crystal, space group, functional, result
Rh3Ir, "Cmmm, no. 65", DFT-r2SCAN, E_form 0.0 eV/atom
Cu2InGaSe4, "I-4, no. 82", DFT-r2SCAN, density of states effective mass for electrons 0.056 m₀; electron effective density of states (Nc) at 300 K 3.4e+17 cm⁻³; splitting between the lowest and second-lowest conduction bands 1.78 eV; hole eff. mass 0.79 m₀; DOS effective mass m*_DOS (holes) 1.6 m₀; effective density of states at the valence band edge at 300 K 4.9e+19 cm⁻³
Cs2CdPH, "P2_1/m, no. 11", r2SCAN+rVV10, volume 32 Å³ per atom
KCrGeS3, "P2_1/m, no. 11", DFT-r2SCAN, effective density of states at the valence band edge at 300 K 4.6e+19 cm⁻³; spacing between the uppermost valence band and the next one of like spin 0.91 eV; ΔE to VB top of opposite spin 0.13 eV
SrMgPtAg, R3m, DFT-r2SCAN, reflectance at 450 nm 42 %; reflectance at 550 nm 58 %; reflectance at 633 nm 61 %; reflectance at 650 nm 62 %
Li2LaGdF8, "I-4, no. 82", DFT-HSE06, computed direct band gap 9.88 eV
K6CdBr8, "Fm-3m, no. 225", r2SCAN with spin–orbit coupling, magnitude of the valence-band spin splitting 0.00 meV; valence-band linear Rashba/Dresselhaus spin-splitting coefficient 0.00 eV Å; spin splitting ΔCB 0.00 meV; conduction-band spin-splitting coefficient α 0.00 eV Å
ScIr2Si2, P4/nmm, DFT-r2SCAN, imaginary dielectric function ε2 (interband only) at 3 eV 15; imaginary dielectric function ε2 (interband only) at 5 eV 8.4
Hf2NiAu3, P4mm, DFT-r2SCAN, E_form -0.6 eV/atom
BaMo6Te8, "R-3, no. 148", r2SCAN+rVV10, Fermi-level density of states g(EF) in the presence of SOC 0.31 per eV per atom
Mg6IrBi2, Immm, r2SCAN+rVV10, principal component of the electric field gradient at the bismuth site 23.7 ×10²¹ V/m²; (Vxx − Vyy)/Vzz at the Bi site 0.91; magnitude of the Bi quadrupole coupling constant 242 MHz; highest-frequency Bi NQR line 37.5 MHz
Zn3P6N12Cl, "R3m, no. 160", DFT-r2SCAN, volume 13 Å³ per atom